Computed values

theta-Al2O3, point defect V_O, O sublattice position coordinated by 3 Al atoms, mean separation 1.79 Å, total spin magnetization 1 μB (charge state +1), 0 μB (charge state 0), metastable state of the +1 defect by r²SCAN (remark: one charge is never the lowest (negative U); such values missed their lab check) → Franck–Condon energy EFC in final charge state +1, from the ground-state geometry of initial charge state 0 1.46 eV, Huang–Rhys factor on the q = +1 potential energy surface, starting from the q = 0 structure 27, effective phonon frequency ħΩ for charge state +1 in the +1/0 configuration coordinate diagram 46 meV, Franck–Condon energy EFC in final charge state 0, from the ground-state geometry of initial charge state +1 1.54 eV, Huang–Rhys factor on the q = 0 potential energy surface, starting from the q = +1 structure 26, effective phonon frequency ħΩ for charge state 0 in the +1/0 configuration coordinate diagram 51 meV
Si, C_i-B_Si associate, M_tot = 0 μ_B at q = +1, M_tot = 1 μ_B at q = 0 by HISS (remark: such values missed their lab check) → Franck–Condon energy EFC in final charge state +1, from the ground-state geometry of initial charge state 0 0.24 eV
HfZrO4 (Pc), point defect Ta_Hf, M_tot = 0 μ_B at q = -3, M_tot = 1 μ_B at q = -4 by HSE06 (remark: such values missed their lab check) → Franck–Condon energy EFC in final charge state -3, from the ground-state geometry of initial charge state -4 1.17 eV, Huang–Rhys factor on the q = -3 potential energy surface, starting from the q = -4 structure 56, effective phonon frequency ħΩ for charge state -3 in the -3/-4 configuration coordinate diagram 17 meV, effective phonon frequency ħΩ for charge state -4 in the -3/-4 configuration coordinate diagram 13 meV
wurtzite GaN (P63mc), O on N's site next to interstitial H, net spin 0 μB at charge +2 and 1 μB at charge +1, in a metastable form at charge +2 by DD-r2SCAN (remark: one charge is never the lowest (negative U); the pair isn't bound at some charges; from an extrapolated curve; such values missed their lab check) → Franck–Condon energy EFC in final charge state +1, from the ground-state geometry of initial charge state +2 1.04 eV, Huang–Rhys factor on the q = +1 potential energy surface, starting from the q = +2 structure 36
InP, point defect Os_In, M_tot = 0 μ_B at q = +1, M_tot = 1 μ_B at q = 0 by HISS (remark: such values missed their lab check) → Franck–Condon energy EFC in final charge state +1, from the ground-state geometry of initial charge state 0 0.21 eV, Huang–Rhys factor on the q = +1 potential energy surface, starting from the q = 0 structure 12, effective phonon frequency ħΩ for charge state +1 in the +1/0 configuration coordinate diagram 16 meV, Franck–Condon energy EFC in final charge state 0, from the ground-state geometry of initial charge state +1 0.21 eV, Huang–Rhys factor on the q = 0 potential energy surface, starting from the q = +1 structure 12, effective phonon frequency ħΩ for charge state 0 in the +1/0 configuration coordinate diagram 16 meV
alpha-quartz SiO2 (P3221), Li_i-C_O associate, M_tot = 0 μ_B at q = +3, M_tot = 1 μ_B at q = +2 by r²SCAN (remark: the same atoms are lower as another defect; one charge is never the lowest (negative U); the pair isn't bound at some charges; an unsure charge correction; such values missed their lab check) → Franck–Condon energy EFC in final charge state +3, from the ground-state geometry of initial charge state +2 1.36 eV, Huang–Rhys factor on the q = +3 potential energy surface, starting from the q = +2 structure 22, effective phonon frequency ħΩ for charge state +3 in the +3/+2 configuration coordinate diagram 52 meV, Franck–Condon energy EFC in final charge state +2, from the ground-state geometry of initial charge state +3 1.44 eV, Huang–Rhys factor on the q = +2 potential energy surface, starting from the q = +3 structure 22, effective phonon frequency ħΩ for charge state +2 in the +3/+2 configuration coordinate diagram 57 meV
hexagonal La2O3 (P-3m1), C on O's site, net spin 1 μB at charge -1 and 0 μB at charge -2 by r²SCAN (remark: such values missed their lab check) → Franck–Condon energy EFC in final charge state -1, from the ground-state geometry of initial charge state -2 0.68 eV, Huang–Rhys factor on the q = -1 potential energy surface, starting from the q = -2 structure 18, effective phonon frequency ħΩ for charge state -1 in the -1/-2 configuration coordinate diagram 27 meV, Franck–Condon energy EFC in final charge state -2, from the ground-state geometry of initial charge state -1 0.68 eV, Huang–Rhys factor on the q = -2 potential energy surface, starting from the q = -1 structure 18, effective phonon frequency ħΩ for charge state -2 in the -1/-2 configuration coordinate diagram 27 meV
4H-SiC (P63mc), V_Si-P_Si associate, h and k Si sites, moment 3 μB for q = 0 and 2 μB for q = -1, metastable structure for q = 0 by HISS (remark: such values missed their lab check) → Franck–Condon energy EFC in final charge state 0, from the ground-state geometry of initial charge state -1 0.41 eV, Huang–Rhys factor on the q = 0 potential energy surface, starting from the q = -1 structure 6.0, effective phonon frequency ħΩ for charge state 0 in the 0/-1 configuration coordinate diagram 61 meV, Franck–Condon energy EFC in final charge state -1, from the ground-state geometry of initial charge state 0 0.35 eV, Huang–Rhys factor on the q = -1 potential energy surface, starting from the q = 0 structure 5.1, effective phonon frequency ħΩ for charge state -1 in the 0/-1 configuration coordinate diagram 60 meV